r²SCAN+SOC gives neutral V<sub>C</sub> in Nb<sub>4</sub>AuSiC<sub>2</sub> [P-6m2] (32-atom supercell, elemental reference states) an E<sub>f</sub> of 2.6 eV.
PBEsol+DMFT predicts that D019 WCo3 [P63/mmc] has a maximum long-time d-shell magnetic moment in the paramagnetic phase of 0.212 Bohr magnetons and a largest instantaneous d-shell magnetic moment of 1.453 Bohr magnetons.
vdW-DF-cx gives a sheet of PbFI [P4/nmm] (1 layer) a cleavage energy of 0.3 J m-2.
DFT-HSE06 predicts that Br substituting for I (site 1 of 2) in CsRb2YI6 [R3] (1 in 18) has a ΔE<sub>sub</sub> of -0.6 eV.
DFT-HSE06 gives As<sub>S</sub> (next to 4 Zn) in MgZn<sub>2</sub>S<sub>3</sub> [I-4m2] (with 3.7% arsenic) a calculated largest energy gap near the Fermi level of 1.931 eV, a calculated energy of the lowest unoccupied state relative to the highest occupied state of 0.648 eV, a total magnetic moment per cell of 1 Bohr magnetons and a maximum local spin moment of 0.308 Bohr magnetons.
PBEsol+DMFT predicts that Mo<sub>2</sub>V<sub>2</sub>STe<sub>7</sub> [P3m1] has a maximum long-time d-shell magnetic moment in the paramagnetic phase of 0.822 Bohr magnetons and a largest instantaneous d-shell magnetic moment of 2.034 Bohr magnetons.
DFT-r2SCAN gives a neutral Sc vacancy (site 1 of 2) in Sc3HfZn4 [P4/mmm] (32-atom cell) an electronic DOS in a window of about ±0.4 eV centered on the Fermi energy of 0.729 states/eV per atom.
DFT-PBEsol predicts that Co<sub>4</sub>Pd<sub>3</sub>Pt [Cm] has an atomic volume of 13 Å³/atom.
DFT-r2SCAN predicts that the (100) surface plane of LaCoNiP<sub>2</sub> [I-4m2] (3.8 Å thick film) has an electronic DOS in a window of about ±0.2 eV centered on the Fermi energy of 0.355 states/eV per atom and a maximum local spin moment of 0.000 Bohr magnetons.
DFT-HSE06 predicts that Co<sub>6</sub>Ni<sub>7</sub>Cu [P3m1] (remark: doubtful: the cell isn't fully relaxed) has an electronic DOS in a window of about ±0.4 eV centered on the Fermi energy of 0.401 states/eV per atom, a spin polarization near E<sub>F</sub> of -44.50 % and a maximum local spin moment of 2.142 Bohr magnetons.
HSE06+D3 predicts that HfTeSe<sub>4</sub> [C2/m] has a calculated band gap of 1.1 eV.
DFT-PBEsol gives the (010) surface plane of NiCo<sub>2</sub>Se<sub>4</sub> [C2/m] (5.3 Å thick film) a work function of 5.1 eV.
DFT-r2SCAN gives neutral In<sub>i</sub> in Cr<sub>4</sub>InGeC<sub>2</sub> [P-6m2] (32-site supercell) (remark: doubtful: the result may have an error that comes from the set-up or the analysis) a maximum host-atom displacement Δr<sub>max</sub> of 3.923 Å.
DFT-PBEsol gives CuIn2Se3Cl [Cm] an incompressibility of 24 GPa.
DFT-PBEsol gives O<sub>N</sub> (site 1 of 6) in YSc<sub>3</sub>In<sub>2</sub>N<sub>6</sub> [P3m1] (1 out of 24) a calculated largest energy gap near the Fermi level of 0.483 eV and a calculated energy of the lowest unoccupied state relative to the highest occupied state of 0.000 eV.
DFT-PBEsol predicts that Se<sub>Cl</sub> in K<sub>2</sub>SCl<sub>6</sub> [Fm-3m] (1 out of 24) has a calculated largest energy gap near the Fermi level of 1.203 eV and a calculated energy of the lowest unoccupied state relative to the highest occupied state of 0.000 eV.
DFT-PBEsol gives SrCaSn [Pnma] a calculated band gap of 0.2 eV.
DFT-PBEsol predicts that Mg<sub>2</sub>ZnSSe<sub>2</sub> [Cmc2<sub>1</sub>] has an atomic volume of 24 Å³/atom.
DFT-r2SCAN gives the (100) surface plane of ZrPd<sub>2</sub>Al<sub>5</sub> [I4/mmm] (6.1 Å thick film) an E<sub>surf</sub> of 1.7 J m-2.
HISS predicts that the (001) surface plane of Fe<sub>3</sub>N<sub>2</sub> [Pnma] (16.5 Å thick film) has a maximum local spin moment of 3.453 Bohr magnetons.
DFT (LDA) gives the (11-20) surface plane of YAgSe<sub>2</sub> [P-3m1] (16.1 Å thick film) an electron affinity (EA) of 4.1 eV.
DFT-HSE06 gives the (010) surface plane of In<sub>2</sub>Al<sub>2</sub>AsSb<sub>3</sub> [P1] (11.0 Å thick film) an electron affinity (EA) of 4.0 eV.
DFT-HSE06 predicts that Pd substituting for Pt (site 1 of 2) in NbPt3 [I4/mmm] (3.7% Pd) has an electronic DOS in a window of about ±0.4 eV centered on the Fermi energy of 0.360 states/eV per atom.
HSE03 predicts that the (100) surface of Rh4Ni3Ge [I4/mmm] (5.7 Å film) has a net magnetic moment μ of 0.8 Bohr magnetons per atom.
PET-OMat-S (machine-learned potential) gives Cd<sub>In</sub> (12-fold site) in LaMnIn<sub>5</sub> [P4/mmm] (1 out of 20) a ΔE<sub>sub</sub> of 0.2 eV.
DFT-HSE06 predicts that the (110) surface plane of Hf<sub>4</sub>CoAg [P4/mmm] (4.5 Å thick film) (remark: doubtful) has a work function of 4.0 eV.
DFT-PBEsol predicts that the (11-20) surface of AcGaF6 [R-3m] (7.1 Å film) has a VBM depth below vacuum of 9.2 eV.
DFT-PBEsol gives Ga<sub>B</sub> (site 2 of 2) in Al<sub>2</sub>B<sub>3</sub>N<sub>5</sub> [Imm2] (1 out of 15) a ΔE<sub>sub</sub> of 1.6 eV.
DFT-HSE06 predicts that V<sub>3</sub>S<sub>4</sub> [P6<sub>3</sub>/m] has an electronic DOS in a window of about ±0.4 eV centered on the Fermi energy of 0.248 states/eV per atom.
DFT-PBEsol predicts that neutral Co<sub>La</sub> in MgLa<sub>2</sub>YCo [P4/mmm] (30-site supercell) has an electronic DOS in a window of about ±0.4 eV centered on the Fermi energy of 1.163 states/eV per atom, a spin polarization near E<sub>F</sub> of -5.66 %, a total magnetic moment per cell of 0.635 Bohr magnetons and a maximum local spin moment of 1.399 Bohr magnetons.
vdW-DF-C09 gives ZrTa<sub>2</sub>MoS<sub>8</sub> [Pmm2] (remark: doubtful: a missing or small moment may come from starting with too little spin, or none) a net magnetic moment μ of 0.0 Bohr magnetons per atom.
DFT-PBEsol predicts that the (11-20) surface of Co2NiCu [R3m] (4.9 Å film) has a mean nearest-neighbour distance of 2.363 Å, a z<sub>max</sub> − z<sub>min</sub> of the slab's atomic positions of 3.659 Å and a separation of the closest pair of atoms of 2.318 Å.